First-principles data

Q: What does hybrid DFT (HSE06) give for PdCu2 (P-3m1, no. 164)?
A: The min. optical phonon freq. at Γ (imag. as negative) is 87.97 1/cm.

Q: What does DFT-PBEsol give for Pb2SnSSe2 (P-3m1) (+2% biaxial strain in the (10-10) plane)?
A: The volume is 27.3 Å³/atom.

Q: What does DFT (r2SCAN) give for delafossite CuInO2 (R-3m, no. 166)?
A: The calculated band gap is 0.67 eV.

Q: What does SevenNet-0 (machine-learned potential) give for YZn3As3 (P6_3/mmc, no. 194)?
A: The bulk modulus is 62 GPa.

Task: estimate the SCAN0 result for ordered BiSI0.75Cl0.25 (Cm, no. 8) (using the Bi4Se4I3Cl cell parameters).
Answer: calculated smallest direct gap 3.182 eV

Task: estimate the PET-MAD-S 1.6 (machine-learned potential) result for Ga3AlPBiAs2 (Pm, no. 6).
Answer: formation energy per atom -0.34 eV per atom

Q: What does BEEF-vdW give for AgGaSn (Fmmm, no. 69) (using the CuGaSn cell parameters)?
A: The density of states within about 0.2 eV of the Fermi energy is 0.383 states/eV per atom.

Task: estimate the GLLB-SC result for ZnCN2 (R-3m, no. 166).
Answer: CBM effective mass 0.68 m₀

Q: What does optB86b-vdW give for Au2ZrAl (P4/mmm, no. 123) (using the Au2AgAl cell parameters) (remark: doubtful)?
A: The density of states within about 0.2 eV of the Fermi energy is 0.651 states/eV per atom and the mean Fermi velocity ⟨vF⟩ is 5.321 10⁵ m/s.

Task: estimate the DFT-PBEsol result for Mg3ZnO4 (P3m1) (+1.5% biaxial strain in the (0001) plane, other dimensions held).
Answer: calculated smallest direct gap 1.990 eV

Task: estimate the DFT-PBEsol result for LaYCdZn (P4mm, no. 99).
Answer: formation energy per atom -0.32 eV per atom

Task: estimate the PET-OMat-S (machine-learned potential) result for Zn3Al (I4/mmm, no. 139).
Answer: volume 15.5 Å³/atom

Task: estimate the DFT (r2SCAN) result for AgSe (C2/m, no. 12).
Answer: unit cell dimension a 7.388 Å, lattice parameter b 3.813 Å, unit-cell parameter c 6.809 Å, mass per unit volume 7.048 g/cm³, mean nearest-neighbour (NN) spacing 2.568 Å and mean Se–neighbor distance (3 nearest neighbors) 2.569 Å

Q: What does DFT-PBEsol give for NaCuHgHfSSe3 (P1, no. 1) (remark: doubtful)?
A: The average ε∞ is 8.126 and the directionally averaged long-wavelength refractive index is 2.851.

Task: estimate the DFT-PBEsol result for CoNiAgIr (Pmm2, no. 25).
Answer: bulk modulus 194 GPa

Task: estimate the DFT-PBEsol result for ordered Ba0.25Sr0.75O2 (Immm, no. 71).
Answer: static dielectric constant κ 17.0

Q: What does hybrid DFT (HSE06) give for Sr2H2BrI (P4mm, no. 99)?
A: The stiffness matrix element C13 is 15.38 GPa, the stiffness matrix element C33 is 12.70 GPa, the stiffness matrix element C44 is 15.48 GPa, the Poisson's ratio (Voigt–Reuss–Hill average) is 0.212, the longitudinal acoustic velocity (polycrystalline average) is 2.920 km/s and the speed of sound (shear waves, polycrystal) is 1.764 km/s.

Task: estimate the DFT-PBEsol result for ordered Mg0.5Hg0.5SnP2 (I-4, no. 82).
Answer: mh* (harmonic average over directions) 0.206 m₀, Voigt–Reuss–Hill shear modulus 27.94 GPa, Hill-averaged Young's modulus 73.07 GPa, stiffness matrix element C11 87.30 GPa, stiffness matrix element C12 51.95 GPa and stiffness matrix element C13 51.34 GPa

Q: What does DFT-PBEsol give for ordered RhBiSe0.75S0.25 (R3, no. 146) (remark: doubtful: the gap is so narrow that the bands may be inverted)?
A: The mh* (harmonic average over directions) is 0.319 m₀.

Task: estimate the DFT-PBEsol result for Mg2Sc2Ag3 (R-3m, no. 166).
Answer: formation energy per atom -0.20 eV per atom

Q: What does DFT (r2SCAN) give for In2GaAlSb4 (Pmm2)?
A: The mass per unit volume is 5.263 g/cm³, the mean nearest-neighbour (NN) spacing is 2.735 Å, the unit cell dimension a is 4.495 Å, the lattice parameter b is 4.500 Å, the unit-cell parameter c is 12.69 Å and the average distance from the Sb site to its 4 nearest neighbors is 2.753 Å.

Task: estimate the DFT (r2SCAN) result for BeZnS2 (R3m, no. 160) (+0.8% isotropic strain within the (0001) plane).
Answer: volume 17.2 Å³/atom

Q: What does TM give for HfW2VC4 (P4/mmm, no. 123) (using the HfTa2VC4 cell parameters)?
A: The density of states within about 0.2 eV of the Fermi energy is 0.471 states/eV per atom.

Q: What does rVV10 give for PtCuAl (P-3m1) (remark: doubtful: it includes the strain energy of another functional's geometry)?
A: The formation energy per atom is -0.58 eV per atom.

Task: estimate the HSE12 result for Sc3S2 (R-3m, no. 166) (+4.5% shear deformation between [11-20] and [0001]).
Answer: calculated band gap 0.00 eV

Task: estimate the hybrid DFT (HSE06) result for ordered Mo0.5W0.5O3 (P4/n, no. 85).
Answer: formation energy per atom -1.98 eV per atom

Q: What does DFT (r2SCAN) give for Zr2Ag3 (P4/nmm, no. 129) (-1% isotropic strain within the (100) plane)?
A: The volume is 19.2 Å³/atom.

Task: estimate the DFT (r2SCAN) result for Al2AsSb (R3m).
Answer: volume 26.1 Å³/atom

Q: What does DFT-PBEsol give for ordered Hf0.5Zr0.5GeO4 (I-4m2, no. 119) (-1.5% isotropic strain within the (100) plane)?
A: The static dielectric constant κ is 13.7.

Q: What does BEEF-vdW give for Na2Ti2O5 (C2/m, no. 12) (remark: doubtful: it includes the strain energy of another functional's geometry)?
A: The formation energy per atom is -2.70 eV per atom.
In experiments on Na2Ti2O5 (phase not stated), the formation enthalpy is -2539.7 kJ/mol (298 K).

Task: estimate the DFT-PBEsol result for Pt5CdP (P4/mmm, no. 123).
Answer: basal-plane ρe-ph at 300 K 14.68 μΩ cm, c-axis ρe-ph at 300 K 16.68 μΩ cm, electron-phonon interaction constant lambda 0.248 and electron MFP at 300 K 12.20 nm

Task: estimate the DFT (r2SCAN) result for rhombohedral perovskite LaAlO3 (ε_[11-20] = +2%, uniaxial).
Answer: strain energy per atom 3.784 meV per atom and uniaxial stress (tension positive) 6.083 GPa